[r²SCAN+rVV10] C₂₆H₄₈N₂O₄ in P1̄: formation energy = -0.25 eV/atom
[DFT-r2SCAN] NaCrPu₂N₄ in Cmcm: formation energy = -1.04 eV/atom
[r²SCAN+rVV10] KPdNpSe₃ in Cmcm: formation energy = -1.27 eV/atom
[DFT-r2SCAN] LaAu₂Zn₃ in P6/mmm: formation energy = -0.54 eV/atom
[r²SCAN+rVV10] Y₆RuI₁₀ in P1̄: formation energy = -1.40 eV/atom
[DFT-r2SCAN] LaHfNi₄Al₂ in P6̄m2: formation energy = -0.53 eV/atom
[DFT-r2SCAN] La₄Zn₂Ga in R3̄m: formation energy = -0.31 eV/atom
[DFT-r2SCAN] SrMg2CrH8 in P-3m1: formation energy = -0.30 eV/atom
[DFT-r2SCAN] Cu₆GaSn in Pmm2: formation energy = -0.02 eV/atom
[DFT-r2SCAN] YZrAu₄ in P4/mmm: formation energy = -0.77 eV/atom
[r²SCAN+rVV10] K₆SnI₈ in Fm3̄m: formation energy = -1.45 eV/atom
[r²SCAN+rVV10] Rb₂Th(SH)₂S₂ in C2/m: formation energy = -1.32 eV/atom
[DFT-r2SCAN] KBS4O14 in Cc: formation energy = -1.54 eV/atom
[r²SCAN+rVV10] Sc₇BBr₁₂ in R3̄: formation energy = -1.74 eV/atom
[r²SCAN+rVV10] CaPb2SnS4 in P2/m: formation energy = -1.05 eV/atom
[DFT-r2SCAN] ScPd₂Si in Pnma: formation energy = -0.95 eV/atom
[DFT-r2SCAN] BaAc₂H₈ in Immm: formation energy = -0.67 eV/atom
[DFT-r2SCAN] La₁₅YIn₄ in P4/mmm: formation energy = -0.30 eV/atom
[r²SCAN+U] CaLaNiO₄ in I4mm: formation energy = -2.67 eV/atom
[r²SCAN+rVV10] C₂₂H₁₆N₂O₈ in P1̄: formation energy = -0.34 eV/atom
[DFT-r2SCAN] Ca₃YRhO₆ in R3̄c: formation energy = -2.83 eV/atom
[DFT-r2SCAN] Mn₂PdN in R3̄m: formation energy = -0.49 eV/atom
[DFT-r2SCAN] Ca3Ni3Cu in Cmcm: formation energy = -0.09 eV/atom
[DFT-r2SCAN] Ce₃Cd₂As₆ in P1̄: formation energy = -1.02 eV/atom
[r²SCAN+rVV10] Fr₂KH₃ in Immm: formation energy = -0.23 eV/atom
[r²SCAN+rVV10] Ca₂InCl₅ in Cmcm: formation energy = -2.33 eV/atom
[DFT-r2SCAN] TiCrPd₆ in P4/mmm: formation energy = -0.41 eV/atom
[DFT-r2SCAN] NdNi₂Si₂ in I4/mmm: formation energy = -0.82 eV/atom
[r²SCAN+rVV10] CaReBr₆ in R3̄: formation energy = -1.07 eV/atom
[DFT-r2SCAN] Cu₆AlSn in P6̄m2: formation energy = -0.06 eV/atom
[DFT-r2SCAN] La₈RuRhPt₂ in P2/m: formation energy = -0.64 eV/atom
[DFT-r2SCAN] Ba₂MgAu₃Al₄ in P4̄m2: formation energy = -0.52 eV/atom